Calculated properties

At the HSE level, Zn incorporated on the Cd sublattice in zinc-blende CdTe in F-43m (neutral) (remark: its small supercell probably lowers the symmetry; a lower structure may have been missed; this charge state may not be the stable one) shows a d_Zn–Te (4 nearest Te) of 2.70 Å and a Zn–Te bond-stretching force constant (4 nearest Te neighbours) of 2.6 eV/Å².